DFT results

With r2SCAN on HSE06 geometries, we obtain for the beryllium–manganese complex (Be$_\text{i}$–Mn$_\text{Ga}$) in hexagonal gallium nitride (charge +1, spin 5/2, about Cs symmetry, nucleus: Ga with 4 N at 1.88 to 2.03 Å and 1 Be at 2.27 Å, 3.6 Å from the atom with the most spin, mean of 2 alike) (remark: the isotropic part lacks core polarization; in a test radical the isotropic part was over 25% off the all-electron value) a ⁶⁹Ga isotropic hyperfine coupling of 11.7 MHz and an anisotropic part (A∥ − a$_{iso}$)/2 of the ⁶⁹Ga hyperfine interaction of 0.62 MHz.

Calculations on Se on O's site in beta-Ga2O3 (C2/m) (charge +3, spin 1/2, on the O site with 3 Ga at a mean 1.91 Å, about C1 symmetry, nucleus: Ga with 5 O at 1.89 to 2.03 Å and 1 Se at 2.63 Å, 2.63 Å from the atom with the most spin) with DD-PBE0 on HSE06 geometries (remark: this charge is never the stable one; the isotropic part lacks core polarization) yield a ⁶⁹Ga isotropic hyperfine coupling of -31.1 MHz and an anisotropic part (A∥ − a$_{iso}$)/2 of the ⁶⁹Ga hyperfine interaction of 6.88 MHz.